First-principles data

TiUNa₂O₆ (R3̄)
functional: r2SCAN
density: 5.75 g cm⁻³
formation energy with respect to competing phases: 30 meV per atom
cohesive energy: 5.88 eV/atom